{"formula": "an interstitial O2 molecule in amorphous InGaZnO4 (cooled at 270 K/ps)", "case": "at a site beside a void where it rests at charge 0 as a triplet O2 molecule, with O bonded to no metal, and O bonded to In at 2.52 Å", "xc": "HISS", "remark": "a learned potential made the glass; not checked against measurements, and a related check on crystals missed; one site in one model", "transition level below conduction band (0/-2) [eV]": 0.87, "transition level below conduction band (0/-1) [eV]": 1.18, "transition level below conduction band (-1/-2) [eV]": 0.55}
{"formula": "a-In-Ga-O (In:Ga = 1:1) containing an O_i defect", "case": "at a site where it rests at charge 0 as a peroxide ion, with O bonded to In at 2.17 Å, In at 2.19 Å, and O bonded to Ga at 1.96 Å, Ga at 2.20 Å, In at 2.29 Å", "xc": "hybrid DFT (HSE06)", "remark": "a learned potential made the glass; not checked against measurements, and a related check on crystals missed; a single hole may be bound too weakly; one site in one model", "transition level below conduction band (0/-1) [eV]": 0.46, "transition level below conduction band (-1/-2) [eV]": 1.51, "transition level above valence band (0/-1) [eV]": 2.38, "transition level above valence band (-1/-2) [eV]": 1.32}
{"formula": "a-In-Ga-O (In:Ga = 2:1) containing an O_i defect", "case": "site that forms a peroxide in charge state 0, with O–In bond lengths of 2.14 and 2.15 Å for one O and 2.27, 2.28 and 2.63 Å for the other", "xc": "DFT (r2SCAN)", "remark": "a learned potential made the glass; not checked against measurements, and a related check on crystals missed; a single hole may be bound too weakly; one site in one model; includes a lasting rearrangement of the glass; a lower form of another sort isn't counted", "transition level below conduction band (0/-1) [eV]": -0.04, "transition level above valence band (0/-1) [eV]": 1.27}
{"formula": "interstitial H in amorphous Ga2O3", "case": "180-atom sample no. 5", "xc": "HISS", "remark": "a learned potential made the glass; not checked against measurements", "transition level below conduction band (+1/-1, between each charge's most stable site, counting only the hydride at -1) [eV]": 0.38, "transition level below conduction band (+1/-1, between each charge's most stable site) [eV]": 0.55}